DFT results

Q: What does PBE0-1/3+SOC give for NaIBr2 [R-3m]?
A: The calculated smallest valence-to-conduction band gap at the same k-point is 3.533 eV.